First-principles data

We ran DFT (r2SCAN) on monoclinic AlSrLiF$_6$ in P2$_1$/c and found that its formation energy from the elements is -3.9 eV/atom.
When monoclinic V$_2$MgBr$_6$ in C2/m is calculated with r2SCAN+U+rVV10, the formation energy from the elements is -1.4 eV/atom.
We ran DFT (r2SCAN) on tetragonal Pd$_4$Sr$_2$Ge$_3$Sb in P$\bar{4}$m2 and found that its formation energy from the elements is -0.7 eV/atom.
We ran DFT (r2SCAN) on tetragonal Cu$_4$Nb$_4$TaSi$_4$ in I4/m and found that its formation energy from the elements is -0.5 eV/atom.
When rhombohedral Co$_2$PbCsCl$_8$ in R$\bar{3}$ is calculated with r2SCAN+U+rVV10, the formation energy from the elements is -1.2 eV/atom.
We ran r2SCAN+rVV10 on monoclinic GaTeF in Pm and found that its formation energy from the elements is -1.4 eV/atom.
When monoclinic Nb$_2$TaTe$_6$ in C2/m is calculated with r2SCAN+rVV10, the formation energy from the elements is -0.5 eV/atom.
We ran r2SCAN+rVV10 on monoclinic ZrRb$_3$Se$_3$ in C2/m and found that its formation energy from the elements is -1.4 eV/atom.
When monoclinic NbCs$_2$SeS$_2$ in C2/m is calculated with r2SCAN+rVV10, the formation energy from the elements is -1.4 eV/atom.
We ran r2SCAN+U+rVV10 on monoclinic TiUCl$_6$ in C2/m and found that its formation energy from the elements is -2.0 eV/atom.
When orthorhombic U$_3$CaP$_4$ in Cmmm is calculated with DFT (r2SCAN), the formation energy from the elements is -1.4 eV/atom.
When Sc3MgO in Cm is calculated with DFT (r2SCAN), the formation energy from the elements is -1.3 eV/atom.